LDA gives the indium aluminum oxide InAlO3 [R32, rhombohedral] (remark: doubtful) a hole eff. mass (directional harmonic avg.) of 1.747 mₑ.

SOGGA predicts that Sr2Ca2Cd2As2SbP [Cm, monoclinic] has a hole eff. mass (directional harmonic avg.) of 0.221 mₑ and an enthalpy of mixing ΔH_mix from the Cmc21 end members SrCaCdAsSb and SrCaCdAsP of 13.31 meV per atom.

AK13 gives the potassium aluminum sulfide KAlS2 [C2/c, monoclinic] (remark: doubtful) a hole eff. mass (directional harmonic avg.) of 2.751 mₑ.

r2SCAN+rVV10 gives CsKScInCl6 [R3] (remark: doubtful) a hole eff. mass (directional harmonic avg.) of 1.019 mₑ.

LDA gives MnPSe [Pmn2_1, orthorhombic] (remark: doubtful: the gap is so narrow that the bands may be inverted) a hole eff. mass (directional harmonic avg.) of 1.237 mₑ.

vdW-DF-C09 gives HgAg2SiS4 [I-42m, tetragonal] a hole eff. mass (directional harmonic avg.) of 1.120 mₑ.

LDA predicts that NaGaGeSe2S2 [C2, monoclinic] has a hole eff. mass (directional harmonic avg.) of 0.718 mₑ and an enthalpy of mixing ΔH_mix from the I-4 end members NaGaGeS4 and NaGaGeSe4 of -3.219 meV per atom.

mBJ predicts that PbZnSSe [P3m1, trigonal] has a hole eff. mass (directional harmonic avg.) of 0.849 mₑ.

r2SCAN gives Cs3FBr2 [P-3m1, trigonal] (remark: doubtful) a hole eff. mass (directional harmonic avg.) of 2.209 mₑ.

r2SCAN predicts that SrH2PbO2BrCl [Cm, monoclinic] (remark: doubtful) has a hole eff. mass (directional harmonic avg.) of 2.458 mₑ.

BEEF-vdW predicts that Mg2Cd3S2Se3 [R3m, rhombohedral] has a hole eff. mass (directional harmonic avg.) of 0.362 mₑ.

PBEsol predicts that Pb3ZnSTe3 [Amm2, orthorhombic] (remark: doubtful) has a hole eff. mass (directional harmonic avg.) of 0.264 mₑ.

rVV10 predicts that Si2Sb2Te5Se [P1, triclinic] has a hole eff. mass (directional harmonic avg.) of 0.371 mₑ, a G_Hill of 13.69 GPa, a Hill-averaged Young's modulus of 35.14 GPa, a maximum zone-centre vibrational frequency of the computational cell of 473.0 cm^-1, an enthalpy of mixing ΔH_mix from the R-3 end members SiSbTe3 and SiSbSe3 of 3.094 meV per atom and a Poisson's ratio (Voigt–Reuss–Hill average) of 0.283.

HSE06 gives Ag2SiS3 [Cc, monoclinic] (remark: doubtful) a hole eff. mass (directional harmonic avg.) of 1.552 mₑ.

LDA predicts that VBrCl [P3m1] (remark: not the ground state; doubtful) has a hole eff. mass (directional harmonic avg.) of 2.773 mₑ.

r2SCAN+SOC predicts that Hf2Zr2S3Se5 [P3m1, trigonal] has a hole eff. mass (directional harmonic avg.) of 0.262 mₑ.